formula	case	method	remark	stretched Si-Cl bond length in the TS geometry (bond breaking) [angstrom]	ν‡ (magnitude of the imaginary frequency, fixed slab) [cm-1]	Bader charge on the adsorbate in the transition state (net) [e]	change in forward activation energy on including zero-point energy [eV]
decomposition of SiCl2OCH(CH3)2* into SiClOCH(CH3)2* and Cl* over Si/Ti-terminated TiSi2(131) in the C54 phase (lattice constants ordered a < b < c)	-	rev-vdW-DF2	-	2.66	84	-0.81	-0.01
the reaction SiH2Cl2* → SiH2Cl* + Cl* on Co/Si-terminated CoSi(100) precovered with 1.9 (EtCp) per nm²	1.56 nm² cell	rev-vdW-DF2	the barrier may be too high, as the path starts above the reactants' lowest state	2.80	24	-0.54	-0.02